At the r2SCAN+rVV10 level, the ligand transfer F* + BBr3 → Br* + BFBr2, which hands Br to a top Al atom (originally bonded to 3 O and 3 F) on fluorinated α-Al2O3(0001), with 15.3 F per nm² (1.37 nm² cell) (remark: not checked against measurements; a surface atom is also pulled from its site; the product has a lower form) shows a reaction energy at infinite separation of both reactants and products of 2.19 eV and a desorption energy of the gaseous reaction product of 0.48 eV. At the RPBE//r2SCAN+rVV10 level, the etch step (*Si)SiF3 + HF(g) → *SiH + SiF4(g) (HF breaking the last Si-Si back bond; once the site has reacted with 2 HF) on Si(110), with one H on each top Si atom (1.25 nm² cell) (remark: not checked against measurements; may include the relief of strain in an etched pit) shows an energy of reaction for infinitely separated reactants and products of -3.29 eV, an E(adsorbed products) − E(separated reactants) of -3.11 eV and an energy required to desorb the volatile reaction product of -0.19 eV. At the RPBE//rev-vdW-DF2 level, the reaction Ni(Me-amd)2* → Ni(CH3NC(CH3)NCH2)(Me-amd)* + H* on Ni/Si-terminated NiSi(111) (Me-amd: N,N'-dimethylacetamidinate) (remark: this method puts whole depositions too far uphill) shows a reaction energy E_rxn, non-interacting separate adsorbates of -1.09 eV. At the HSE06-D3(BJ)//r2SCAN+rVV10 level, the ligand transfer F* + AlCl(CH3)2 → CH3* + AlFCl(CH3), which hands CH3 to a top Al atom (originally bonded to 4 F and 2 O) on amorphous AlOF (1.39 nm² cell) (remark: not checked against measurements; one site of one small amorphous model; the starting site has a lower form) shows a reaction energy at infinite separation of both reactants and products of 0.26 eV, a reaction energy to the adsorbed products, referenced to the separated reactants, excluding desorption of -1.98 eV and a desorption energy of the gaseous reaction product of 2.23 eV. At the r2SCAN+rVV10//rev-vdW-DF2 level, the decomposition of surface-bound CH2OH to surface-bound HCHO and hydrogen adatom on Rh(111) (remark: not checked against measurements; the slab's lower magnetic state isn't used) shows a reaction energy E_rxn, non-interacting separate adsorbates of -0.29 eV. At the optB88-vdW//rev-vdW-DF2 level, the decomposition of surface-bound CH2CF2 to surface-bound CHCF2 and hydrogen adatom on Ir(111) (remark: not checked against measurements) shows a reaction energy E_rxn, non-interacting separate adsorbates of -0.06 eV. According to rev-vdW-DF2//r2SCAN+rVV10, the reaction [C2H5O]* + Mo(NtBu)2(NMe2)2 → NMe2* + [C2H5O]Mo(NtBu)2(NMe2) (Mo(NtBu)2(NMe2)2 = bis(tert-butylimido)bis(dimethylamido)molybdenum) at a full inhibitor layer of ethanol (bound by EtOH → C2H5O* + ½ H2; 6.7 per nm²), less one molecule per cell, on bare TiN(100) (1.78 nm² cell) (remark: not checked against measurements) has an E(adsorbed products) − E(separated reactants) of -0.22 eV and a reaction energy including product desorption, relative to the separated reactants of 0.43 eV. According to HSE06-D3(BJ)//r2SCAN+rVV10, the reaction H* + H* → H2(g) (recombinative desorption) at the two atoms of one dimer (Si-H and Si-H) on H-covered Si(001)-2×1, with one P atom in the nearest like top site that isn't bonded to the site (no H on P, 2.36 nm² cell) (remark: not checked against measurements) has a reaction energy ΔE_r to the isolated products of 2.18 eV, a reaction energy ΔE before by-product desorption, products adsorbed of 2.10 eV and an energy cost of desorbing the gaseous product from the surface of 0.08 eV. According to r2SCAN+rVV10//rev-vdW-DF2, the reaction C2H2* → 2 CH* on W(110) (remark: not checked against measurements) has a reaction energy E_rxn, non-interacting separate adsorbates of -0.34 eV. At the RPBE//rev-vdW-DF2 level, the reaction SiF* → F* + Si* on Mo/Si-terminated tetragonal MoSi2(110) (remark: not checked against measurements) shows a reaction energy E_rxn, non-interacting separate adsorbates of 0.23 eV. At the r2SCAN+rVV10//rev-vdW-DF2 level, the reaction Ta(NH2)Cp(CO)* → TaCp(CO)* + NH2* on N-terminated ε-TaN(10-11) (remark: this method puts whole depositions too far uphill) shows a reaction energy E_rxn, non-interacting separate adsorbates of -0.68 eV. According to HSE06-D3(BJ)//r2SCAN+rVV10, the reaction O-H* + HfCl4 → O-HfCl3* + HCl at a full inhibitor layer of 2,2,6,6-tetramethyl-3,5-heptanedione (enol) (bound by Hthd + OH* → C11H19O2* + H2O; 1.7 per nm²), less one molecule per cell, on amorphous HfO2 with 6.7 OH/nm² (1.19 nm² supercell) (remark: not checked against measurements; one patch of a glass that a learned potential made) has a reaction energy including product desorption, relative to the separated reactants of -1.66 eV. According to rev-vdW-DF2//r2SCAN+rVV10, the reaction F* + H* → HF (ligand's removal by adsorbed hydrogen; following HF → F* + H*) on pristine Mo(110) surface (1.12 nm² surface cell) (remark: not checked against measurements) has a reaction energy ΔE_r to the isolated products of 2.00 eV, a reaction energy ΔE before by-product desorption, products adsorbed of 1.69 eV and an energy cost of desorbing the gaseous product from the surface of 0.31 eV. At the r2SCAN+rVV10//rev-vdW-DF2 level, SiCl2I2* → SiCl2I* + I* on the Si-terminated Mo3Si(110) surface (remark: not checked against measurements) shows a reaction energy E_rxn, non-interacting separate adsorbates of -0.42 eV. At the rev-vdW-DF2//r2SCAN+rVV10 level, the reaction BuCHCH2 → C6H12(CH3)* (in which the surface's Si-C bond parts, with what it took from the surface in brackets; BuCHCH2 = 1-hexene) on SiOCH, modeled as methylated amorphous SiO2 with 2.8 Si-CH3 and 1.4 OH per nm² (1.45 nm² supercell) (remark: not checked against measurements; one patch of a glass that a learned potential made; the slab may have a lower form) shows an E(adsorbed products) − E(separated reactants) of -1.07 eV. At the RPBE//rev-vdW-DF2 level, BBB* → B2* + B* on the Al-terminated Al3Ta(110) surface (remark: not checked against measurements) shows a reaction energy E_rxn, non-interacting separate adsorbates of 0.95 eV. According to RPBE//rev-vdW-DF2, the decomposition of surface-bound CCHC(C)O to surface-bound CCHCC and oxygen adatom on Ru(10-11) (remark: not checked against measurements) has a reaction energy E_rxn, non-interacting separate adsorbates of -0.21 eV. According to r2SCAN+rVV10, the etch step (*Si)2GeF2 + H(g) → (*Si)GeHF2 + *Si• (H• breaking the Ge-Si back bond, from the Ge side; once the site has reacted with 1 F2) on 2×1-reconstructed Si0.5Ge0.5(100) surface, one F per dimer atom (initial first coordination shell of one Ge: F at 1.72, 1.77 Å and Si at 2.39, 2.40 Å, in-plane cell area 1.22 nm²) (remark: not checked against measurements; one random arrangement of the alloy) has a reaction energy from the separated reactants to the product of -1.22 eV. According to r2SCAN+rVV10, the reaction PhSH → SH* + C6H5* (PhSH = benzenethiol) on clean copper (111) surface (0.88 nm² supercell) (remark: not checked against measurements) has an E(adsorbed products) − E(separated reactants) of -1.44 eV. According to RPBE//rev-vdW-DF2, CH3F* → CH3* + F* on the Si-terminated CoSi2(111) surface (remark: not checked against measurements) has a reaction energy E_rxn, non-interacting separate adsorbates of -1.65 eV. At the optB88-vdW//rev-vdW-DF2 level, Mo(NH2)F4* + H* → Mo(NH2)F3* + HF* on the Mo/N-terminated β-Mo2N(001) surface (remark: this method puts whole depositions too far uphill) shows a reaction energy E_rxn, non-interacting separate adsorbates of 1.15 eV. According to RPBE//rev-vdW-DF2, the reaction NbH2(Cp)* → NbH(Cp)* + H* on Si-terminated NbSi2(10-12) (remark: this method puts whole depositions too far uphill; the surface itself rearranges) has a reaction energy E_rxn, non-interacting separate adsorbates of -0.41 eV. According to rev-vdW-DF2, the dissociation of adsorbed HfHCl into adsorbed HfCl and H on the Hf/N-terminated HfN(100) surface (remark: this method puts whole depositions too far uphill; the program warned about an electronic state) has a reaction energy E_rxn, non-interacting separate adsorbates of 1.03 eV. According to r2SCAN on r2SCAN+rVV10 geometries, the reaction B-N + H2 → B-H + H-N of one molecule with one B-N bond in amorphous sp²-bonded BN (at one 1.44 Å bond picked as typical, with the attacked B bonded to 3 N, and the leaving N to 3 B at angles of 110° and 119° to the bond) (remark: the same calculation in r2SCAN+rVV10 missed its lab check on reaction energies; the glass is a bond-switching model) has a net reaction energy E_rxn (reference: molecule in vacuum and empty glass matrix, negative values favorable) of 0.55 eV.